Simulation summary

SrMg2YAu4 in R-3m, rhombohedral, neutral Au antisite on the Mg site, 32-atom supercell, referenced to the pure elements | PET-OMAD-S (machine-learned potential) | formation enthalpy: 0.19 eV
Ba2AuO2Cl in R-3m, neutral O vacancy, 42-atom cell, from the pure elements | MACE-MPA-0 (machine-learned potential) | formation enthalpy: 3.37 eV
InGa2N2As in P3m1, trigonal, neutral As antisite on the In site (site 1 of 2), 48-atom supercell, referenced to the pure elements | rMS-RPBEl (remark: doubtful: it includes the strain energy of another functional's geometry) | formation enthalpy: 2.23 eV
Ca3La5 in P4/mmm, tetragonal, neutral vacant La site (site 1 of 3), La-rich environment, 32 atoms per supercell | DFT (PBEsol) | formation enthalpy: 1.38 eV
Ta3TiVC5 in R3m, neutral C vacancy (site 4 of 5), 40-atom cell, from the pure elements | DFT (PBEsol) | formation enthalpy: 0.98 eV
CoNi6Sb in P4/mmm, tetragonal, neutral Ni antisite on the Co site, 32-atom supercell, referenced to the pure elements | PET-OMat-S (machine-learned potential) | formation enthalpy: -0.07 eV
Ba6Pt2Au in P-31m, trigonal, neutral Au antisite on the Pt site, 27-atom supercell, referenced to the pure elements | DFT (PBEsol) (remark: doubtful) | formation enthalpy: 0.47 eV
FeCo2Pt in P4/mmm, tetragonal, neutral Co antisite on the Fe site, 32-atom supercell, referenced to the pure elements | BEEF-vdW (remark: doubtful: it includes the strain energy of another functional's geometry) | formation enthalpy: 0.19 eV
CaH2CdO2Cl2 in P3m1, neutral Cd-on-Ca antisite, 32-atom cell, from the pure elements | HSE06 hybrid DFT | formation enthalpy: 4.14 eV
ZrTi2VN4 in F222, orthorhombic, neutral vacant vanadium site, 32-atom supercell, referenced to the pure elements | MS-PBEl (remark: doubtful: it includes the strain energy of another functional's geometry) | formation enthalpy: 1.40 eV
Na2FeSe2 in Ibam, orthorhombic, neutral vacant Se site, 30-atom supercell, referenced to the pure elements | vdW-DF2 (remark: not the ground state; doubtful: it includes the strain energy of another functional's geometry) | formation enthalpy: 3.11 eV
TiRh4Al3 in P4/mmm, tetragonal, neutral Ti antisite on the Al site (site 2 of 3), 32-atom supercell, referenced to the pure elements | OFR2 (remark: doubtful: it includes the strain energy of another functional's geometry) | formation enthalpy: 0.90 eV